DFT results

According to HSEsol, Sb incorporated on the Te sublattice (site 2 of 2) in a sheet of ordered GeTe0.75Se0.25 (Sb doping level: 16.7%) has a calculated maximum gap around the Fermi energy of 0.750 eV and a calculated occupied-unoccupied gap of 0.000 eV.
According to rev-vdW-DF2, a freestanding sheet of ordered SnS1.5Se0.5 (Cm, No. 8) (thickness 1 layer) has a calculated electronic band gap of 1.00 eV.
According to DFT-r2SCAN, a (010)-oriented disilver sulfide surface (Cmcm, No. 63) (10.4 Å thick film) has an average nearest-neighbor distance ⟨d_NN⟩ of 2.415 angstrom, a z_max − z_min of the slab's atomic positions of 10.23 angstrom and a smallest interatomic separation of 2.377 angstrom.
According to MACE-MPA-0 (machine-learned potential), a neutral vacant B site in r-boron nitride (50-atom cell, N-rich growth conditions) (remark: doubtful: it includes the strain energy of another functional's geometry) has an E_f of 4.11 eV.
At the PET-OMat-S (machine-learned potential) level, PdNiSi2 (Pmn2_1, No. 31) shows a bulk modulus of 150 GPa.
According to MACE-MPA-0 (machine-learned potential), SnCSi6 (Pm, No. 6) has an average volume per atom of 19.4 A^3/atom.
According to DFT-PBEsol, EuPtAl3 (Fmm2, No. 42) has a calculated electronic band gap of 0.00 eV.
According to rVV10, a neutral vacant vanadium site in vanadium oxymonochloride (Pmmn, No. 59) (+1.5% biaxial strain in the (001) plane, 24-atom supercell) has a mean outward relaxation of the nearest neighbours around the defect of 0.165 angstrom and a largest atomic shift in the host crystal of 0.242 angstrom.
At the SevenNet-0 (machine-learned potential) level, Co3Pd (Pm-3m, No. 221) shows a bulk modulus of 175 GPa.
According to DFT-r2SCAN, tin monocarbide (Pnnm, No. 58) has a DOS within ~0.4 eV of E_F of 0.087 states/eV per atom.
At the PBE+rVV10L level, B20 chromium monosilicide shows a DOS within ~0.2 eV of E_F of 1.062 states/eV per atom.
At the DFT-PBEsol level, Zr6CoAlGa (P-6, No. 174) shows a formation enthalpy of -0.40 eV atom⁻¹.
At the DFT-PBE level, VW2N3 (Amm2, No. 38) shows a formation enthalpy of -0.47 eV atom⁻¹.
At the DFT (LDA) level, a (001)-oriented PtSn4 surface (Ccce, No. 68) (9.6 Å thick film) shows a DOS within ~0.2 eV of E_F of 0.593 states/eV per atom.
According to DFT-r2SCAN, a neutral vacant C site (site 1 of 2) in ordered Si2.5Ge0.5C2 (Cm, No. 8) (simulation box of 30 atoms) has a mean outward relaxation of the nearest neighbours around the defect of -0.119 angstrom and a largest atomic shift in the host crystal of 0.512 angstrom.
According to HSE06@PBE, a (110)-oriented CsCl-type caesium auride surface (9.3 Å thick film) has a calculated electronic band gap of 1.74 eV. When bulk CsAu (Pm-3m) is measured, the optical gap is 2.5 eV (strong excitonic absorption threshold, weaker absorption at lower energies, optical absorption).